Simulation summary

formula	symmetry	system	theory	remark	result
4H-carborundum	P63mc, No. 186	Ag_Si, on the hexagonal site of Si, net spin 2 μB at charge -1 and 1 μB at charge -2	HSE	the spin is unsure; such energies were too low in their lab check	vertical emission energy if radiative (electron capture at charge -1) 0.86 eV; vertical photoionization energy (electron release from charge -2) 1.39 eV; vertical emission energy if radiative (hole capture at charge -2) 1.75 eV; vertical photoionization energy (hole release from charge -1) 2.28 eV
c-elemental silicon	-	Ti_i, net spin 3 μB at charge +1 and 2 μB at charge 0	HISS	this level is far from its measurements; such values missed their lab check	vertical emission energy if radiative (hole capture at charge 0) 1.37 eV